Calculated properties

HSE06 run on tetragonal PtPdSi₄ (space group P4/mmm), pressure: 10 GPa (remark: without LO-TO splitting) finished: maximum zone-center phonon frequency (no LO-TO splitting) = 456 1/cm
PBEsol run on monoclinic Sn₂Si₃Ge₃ (space group Pm) (remark: without LO-TO splitting) finished: maximum zone-center phonon frequency (no LO-TO splitting) = 384 1/cm
SevenNet-l3i5 (machine-learned potential) run on Cu2GeS2Te (space group Imm2), +2% uniaxial strain along [010] (remark: without LO-TO splitting) finished: maximum zone-center phonon frequency (no LO-TO splitting) = 311 1/cm
r2SCAN+D3(BJ) run on rhombohedral Zn₂BiSbO₆ (space group R3̄) (remark: without LO-TO splitting) finished: maximum zone-center phonon frequency (no LO-TO splitting) = 668 1/cm